Calculated properties

* bixbyite In2O3 (space group Ia-3), Y_In defect, charge-state-specific ground-state geometry: DD-r²SCAN (remark: not checked against measurements) transition level above valence band (+1/0) 0.58 eV, pressure coefficient of the transition level's height above the valence band (+1/0) -13 meV/GPa, pressure coefficient of the transition level's depth below the conduction band (+1/0) 49 meV/GPa
* homogeneous gas reaction RuO4 + NH3 → RuO2(NH2O)(OH) (addition route): PBE0-D3(BJ)//ωB97X-D3(BJ) (remark: not checked against measurements) reaction enthalpy at 298 K -36.9 kJ/mol
* 2H-WS2 (space group P63/mmc), Au on W's site, with the pure elements as reservoirs: HSE (remark: a hybrid suits this metal reservoir poorly; not checked against measurements) formation energy with Fermi level in mid gap 7.16 eV, most stable charge with Fermi level in mid gap -1 e, formation energy with Fermi level at valence band top (charge 0) 7.46 eV, formation energy with Fermi level at valence band top (charge -1) 7.96 eV
* gas-phase reaction SiMe2Cl2 + NH3 → SiMeCl2(NH2) + CH4: transition-state theory on PBE0-D3(BJ) (remark: not checked against measurements; the barrier from the reactants' complex may be much higher) log10 of the rate per molecule in s⁻¹ under 100 Pa of the co-reactant (200 °C) -18.2, log10 of the rate per molecule in s⁻¹ under 100 Pa of the co-reactant (300 °C) -14.5, log10 of the rate per molecule in s⁻¹ under 100 Pa of the co-reactant (400 °C) -12.0
* gaseous Ru(C2H4)(CO)2, name: dicarbonyl(ethylene)ruthenium: ωB97M-V//ωB97X-D3(BJ) electronic energy of the triplet relative to the singlet 0.38 eV
* pristine ruthenium (0001) substrate, O atom (bonded to H and C, and to Ru of the surface) of intact adsorbed CF3COOH, areal coverage of 0.99 per square nanometer: RPBE ΔSCF on r²SCAN+rVV10 geometries (remark: not checked against measurements) core-level O 1s binding-energy shift (relative to O bonded to H and C in gaseous CF3COOH, after adding the adsorbate-free surface's work function) -3.80 eV
* Al(CH3)Br2 adsorbate on γ-phase TiAl(110) with Al termination: detailed balance with unit sticking on optB88-vdW//rev-vdW-DF2 (remark: the same calculation in rev-vdW-DF2 missed its lab check on binding energies; some starts fell apart, so it may be short-lived) log10 of the desorption rate constant in s⁻¹ (200 °C) -1.1, log10 of the desorption rate constant in s⁻¹ (300 °C) 2.0, log10 of the desorption rate constant in s⁻¹ (400 °C) 4.2
* aqueous conversion of [VO2(C3H2O4)(H2O)]⁻ (distorted trigonal bipyramidal, singlet, ligand bound by 2 carboxyl O) to [VO2(C3H3O4)(OH)]⁻ (tetrahedral, singlet, ligand bound by 1 carboxyl O, protonated at carboxyl O), balanced by liquid water; ligand, in any protonation state: malonate: r²SCAN-D4/SMD//B3LYP-D4 with no outer waters (remark: not checked against measurements) standard Gibbs energy change at 25 °C -1.0 kJ/mol
* AlCl adsorbed on Co(0001): rev-vdW-DF2 (remark: this method missed its lab check on binding energies) harmonic free energy of adsorption at 10 Pa (200 °C) -1.52 eV, harmonic free energy of adsorption at 10 Pa (300 °C) -1.29 eV, harmonic free energy of adsorption at 10 Pa (400 °C) -1.07 eV
* the gas-phase reaction HfI4 + Si(OH)3(Si(OH)3) → Hf(Si(OH)3)I3 + SiI(OH)3, second reactant: a molecular model of an oxygen vacancy, which is an Si-Si bond; surface modeled: silica: CCSD(T)//ωB97X-D3(BJ) (remark: not checked against measurements; the pair has a much lower bound form, so the molecule may stay on the site instead; the new group bends back onto the metal, which a surface may not allow) reaction enthalpy at 298 K 88.2 kJ/mol
* reaction CF3CH2OH(g) + e⁻ → OCH2CF3⁺(g, rearranged) + H⁻(g) + e⁻, parent molecule: 2,2,2-trifluoroethanol: r²SCAN-D4//ωB97X-D3(BJ) (remark: not checked against measurements) thermochemical threshold energy at 0 K 11.54 eV
* the intermediate in the aqueous cleavage of the Si-Cl bond of Si(SiH3)3-Cl (a cluster model of silicon after a halogen's etch) by F⁻, 1 further explicit water, etchant at 1 mol/L, associative path; at this point: adduct: B3LYP-D4/C-PCM Si-Cl distance (bond to the leaving group) 2.727 Å, Si-F distance (new bond) 1.723 Å, angle between the new bond and the bond to the leaving group 180 degrees
* non-crystalline SiO2 with 4.1 surface OH groups per square nanometer, Mo(CO)6 adsorbed on a full inhibitor layer of HCOOH (bound by HCOOH + OH* → CHO2* + H2O; 4.1 per nm²), supercell area of 1.45 nm²: transition-state theory on r²SCAN+rVV10 (remark: not checked against measurements; one patch of a glass that a learned potential made; the slab has a lower form; with estimated vibrations) Arrhenius activation energy of molecular desorption (250 °C) 0.44 eV, log10 of the prefactor of molecular desorption in s⁻¹ (250 °C) 16.4, log10 of the rate constant of molecular desorption in s⁻¹ (150 °C) 11.2, log10 of the rate constant of molecular desorption in s⁻¹ (250 °C) 12.2, log10 of the rate constant of molecular desorption in s⁻¹ (350 °C) 12.9
* ZnO, Li_Zn defect: DD-RSH-CAM (remark: a lower state may be missing; this method missed its lab check on levels) emission width at 300 K (electron capture at charge 0) 0.69 eV
* Ruddlesden-Popper Sr3Ti2O7 with 1 Sr replaced by Ca per 2 formula units, stress-free, space group P1, the ideal Ruddlesden-Popper cell's axes a ≤ b, single domain at 0 K and fixed strain: GGA-PBEsol (remark: the same calculation in r2SCAN+rVV10 missed its lab check; the cell is polar, so this may be a frozen ferroelectric's response) mean static permittivity 106, static permittivity along a 175, static permittivity along b 113, static permittivity along c 31.5
* otherwise H-covered Si(001) with a (2×1) reconstruction, reaction SiH2Cl2(g) → SiH2Cl* + Cl* (dissociative adsorption; SiH2Cl goes to the Si atom and Cl to the Ge atom) at neighbouring atoms of two dimers in one row (bare Si and bare Ge), surface supercell of 2.36 nm²: RPBE//r²SCAN+rVV10 (remark: r2SCAN+rVV10 missed its lab check on barriers) activation barrier (from the adsorbed state) 0.12 eV, transition-state energy (relative to the separated reactants) 0.36 eV, reverse barrier 1.64 eV, overall barrier (largest rise from any state to a later one) 0.36 eV
* gas-phase dissociation SiCl3(StBu) → SiCl3 + StBu: B2GP-PLYP-D3(BJ)//ωB97X-D3(BJ) (remark: not checked against measurements) bond dissociation energy at 0 K 3.72 eV
* a-InGaZnO4 obtained at a quenching rate of 3 K ps⁻¹, O atom (bonded to 3 In and 1 Ga; 3.27 Å from the defect) at interstitial H (charge -1; as a hydroxyl; nearest metals Ga at 2.4 Å, Ga at 2.4 Å, In at 2.6 Å, In at 2.7 Å and In at 2.9 Å): r²SCAN (remark: not checked against measurements; a learned potential made the glass; metals trap two of the electrons, and in HSE06 such forms are almost never as stable as charge +1; without the cell's charged background, about 0.2 eV higher per unit of positive charge; with the core hole its sign may differ) initial-state O 1s binding-energy shift (relative to its element's mean in the defect-free film) 0.29 eV, initial-state O 1s binding-energy shift (relative to the same atom without the defect) 0.00 eV
* gas-phase ion-pair formation e⁻ + SiMe3(NCO) → SiMe3⁺ + NCO⁻ + e⁻: PBE0-D3(BJ)//ωB97X-D3(BJ) (remark: not checked against measurements) thermochemical threshold energy at 0 K 8.06 eV
* unsupported 8-cation-layer (101) slab cleaved from ferroelectric o-ZrO2 (Pca21), polarization along c, H2O adsorbed on both sides, 1 per side per 37 Å² surface cell: r²SCAN+rVV10 (remark: not checked against measurements; it may have no barrier to the lower form; only metastable) spacing between cation layers 7 and 8 (counted from the polarization's positive face) 1.668 Å
* gaseous [InF3]2, name: indium trifluoride dimer: ωB97M-V without VV10//ωB97X-D3(BJ) dipole moment 0.00 D
* Ag (space group Fm-3m), freestanding nanowire (growth direction [111], diameter 0.77 nm), periodic cell containing 19 atoms: r²SCAN share of the bulk's bonds lost in the ideal cut (bonds of up to 3.48 Å) 37 %, share of undercoordinated atoms in the ideal cut 95 %
* amorphous In-Zn-O with In:Zn = 1:1, Zn atom (bonded to 3 O; to 4 O without the defect; 2.72 Å from the defect) at interstitial H (charge -1; as a hydroxyl; nearest metals In at 2.6 Å, In at 2.6 Å, Zn at 2.7 Å, In at 2.7 Å and Zn at 2.7 Å): r²SCAN (remark: such values missed their lab check; a learned potential made the glass; the structure isn't a minimum in HSE06; it may ionize in a larger cell; metals trap two of the electrons, and in HSE06 such forms are almost never as stable as charge +1; includes a lasting rearrangement of the glass) quadrupole coupling C_Q of ⁶⁷Zn 49.9 MHz, field-gradient asymmetry η 0.34
* amorphous SiCN:H with a hydrogen content of 21 at.% (simulation cell Si46N32C26H28), one H2O molecule, most favorable site in one cell, center to nearest glass atom 1.9 Å before insertion, shortest contact after insertion 1.59 Å for H–H: PBE0-D3(BJ) on r²SCAN+rVV10 geometries (remark: not checked against measurements; the glass is a bond-switching model; for the intact gas, which may also react with the glass) solution energy (from the free gas, negative if bound) -0.56 eV